{"compound": "amorphous HfO2 surface with an OH density of 6.7 nm⁻²", "system": "reaction C4H11O3Si* + H* → C4H10 + H2O3Si* at a full inhibitor layer of butyltrihydroxysilane (bound by Si(nBu)(OH)3 + OH* → SiC4H11O3* + H2O; 4.2 per nm²), in-plane cell area 1.19 nm²", "method": "HSE06-D3(BJ)//r2SCAN+rVV10", "remark": "r2SCAN+rVV10 missed its lab check on layers' densities and losses; one patch of a glass that a learned potential made; other bonds change too", "ΔEr (products adsorbed on the surface) [eV]": 0.41, "overall reaction energy to the desorbed, non-interacting products [eV]": 0.61, "desorption energy of the gaseous by-product [eV]": 0.20}